DFT results

the gas-phase dissociative ionization e⁻ + Zn(OH)(acac) → Zn(OH)⁺ + acac + 2 e⁻ (acac: acetylacetonato) was studied in B2GP-PLYP-D3(BJ)//ωB97X-D3(BJ) (remark: not checked against measurements), where its thermodynamic threshold energy at 0 K equals 12.86 eV.
Within r²SCAN-D4//ωB97X-D3(BJ), the gas-phase dissociative ionization e⁻ + HfCp2(OMe)2 → HfCp2(OMe)⁺ + OCH3 + 2 e⁻ (remark: not checked against measurements) is found to have a thermodynamic threshold energy at 0 K of 9.63 eV.
the formation of the Co(CO)<sub>3</sub>⁺/SiCl<sub>3</sub>⁻ ion pair in electron collisions with free Co(SiCl<sub>3</sub>)(CO)<sub>3</sub> molecules was studied in B2GP-PLYP-D3(BJ)//ωB97X-D3(BJ) (remark: not checked against measurements), where its thermodynamic threshold energy at 0 K equals 8.08 eV.
Within PBE0-D3(BJ)//ωB97X-D3(BJ), the gas-phase dissociative ionization e⁻ + Si(NMe2)3(OMe) → Si(NMe2)2(OMe)⁺ + NMe2 + 2 e⁻ (remark: not checked against measurements) is found to have a thermodynamic threshold energy at 0 K of 9.44 eV.
Within ωB97M-V//ωB97X-D3(BJ), the gas-phase ion-pair dissociation e⁻ + RhOCl₂ → RhCl₂⁺ + O⁻ + e⁻ (remark: not checked against measurements; unsure, as CCSD(T) disagrees; a ground state's spin is unsure) is found to have a thermodynamic threshold energy at 0 K of 11.99 eV.
Within CCSD(T)//ωB97X-D3(BJ), the gas-phase dissociative ionization e⁻ + Co(O)H → CoH + O⁺ + 2 e⁻ (remark: not checked against measurements; some of this molecule's thresholds have a large triples correction; spin-contaminated) is found to have a thermodynamic threshold energy at 0 K of 17.78 eV.
Within B2GP-PLYP-D3(BJ)//ωB97X-D3(BJ), the gas-phase dissociative ionization e⁻ + ZnMe(NEtMe) → Zn(NEtMe) + CH3⁺ + 2 e⁻ (remark: not checked against measurements) is found to have a thermodynamic threshold energy at 0 K of 12.96 eV.
the gas-phase DEA pathway from GeCl<sub>3</sub>(OAc) to the fragment anion OAc⁻ and its neutral counterpart GeCl<sub>3</sub> was studied in B2GP-PLYP-D3(BJ)//ωB97X-D3(BJ) (remark: not checked against measurements), where its thermodynamic threshold energy at 0 K equals 0.63 eV.
the reaction TaCl<sub>3</sub>Br(g) + e⁻ → TaCl<sub>3</sub>⁺(g) + Br⁻(g) + e⁻ was studied in B2GP-PLYP-D3(BJ)//ωB97X-D3(BJ) (remark: not checked against measurements), where its thermodynamic threshold energy at 0 K equals 8.05 eV.
Within r²SCAN-D4//ωB97X-D3(BJ), the gas-phase ion-pair formation e⁻ + Ta(OMe)4 → Ta(OMe)3⁺ + OCH3⁻ + e⁻ (remark: not checked against measurements) is found to have a thermodynamic threshold energy at 0 K of 8.06 eV.
Within PBE0-D3(BJ)//ωB97X-D3(BJ), the gas-phase ion-pair formation e⁻ + Si(nBu)F2 → SiF2⁻ + nBu⁺ (rearranged) + e⁻ (remark: not checked against measurements) is found to have a thermodynamic threshold energy at 0 K of 8.37 eV.
the reaction RhHCl<sub>2</sub>(g) + e⁻ → RhHCl(g) + Cl⁻(g) was studied in CCSD(T)//ωB97X-D3(BJ) (remark: not checked against measurements; a ground state's spin is unsure), where its thermodynamic threshold energy at 0 K equals -0.56 eV.
the reaction LuOF(g) + e⁻ → LuF⁺(g) + O⁻(g) + e⁻ was studied in ωB97M-V//ωB97X-D3(BJ) (remark: not checked against measurements), where its thermodynamic threshold energy at 0 K equals 10.76 eV.
the gas-phase dissociative electron attachment e⁻ + SiCl2(NEt2) → SiCl(NEt2) + Cl⁻ was studied in ωB97M-V//ωB97X-D3(BJ) (remark: not checked against measurements), where its thermodynamic threshold energy at 0 K equals -0.99 eV.
the gas-phase dissociative electron attachment e⁻ + Mo(MeCp)(CO)(NO) → Mo(MeCp)(NO)⁻ + CO was studied in B2GP-PLYP-D3(BJ)//ωB97X-D3(BJ) (remark: not checked against measurements; the double hybrid and the other functionals disagree; spin-contaminated), where its thermodynamic threshold energy at 0 K equals 1.82 eV.
Within ωB97M-V//ωB97X-D3(BJ), the gas-phase electron-impact dissociative ionization ZnBr<sub>2</sub> + e⁻ → Br⁺ + ZnBr + 2e⁻ (remark: not checked against measurements) is found to have a thermodynamic threshold energy at 0 K of 15.48 eV.